DFT results

LAK ΔSCF on r²SCAN geometries gives a Zn atom (neighbours O at 2.02, 2.05, 2.06, 2.07 and 2.10 Å; nearest metal Zn at 2.78 Å) in melt-quenched amorphous InGaZnO$_{4}$ (quench rate 3 K/ps) (defect-free, quenched sample 3) (remark: not checked against measurements; a learned potential made the glass) a Zn 2p core-level shift (CLS) from the mean Zn binding energy in the pristine film of -0.18 eV.